Calculated properties

Crystal  System  Theory  Remark  Switching barrier [meV per formula unit]
ferroelectric orthorhombic Hf0.5Zr0.5O2 (space group Pca21) with 1.56% of the anion sites occupied by S  stress-free, one quasi-random Hf16Zr16O63S cell, uniform polarization reversal through the tetragonal structure  HSE06 on r2SCAN+rVV10 geometries  not checked against measurements  66.9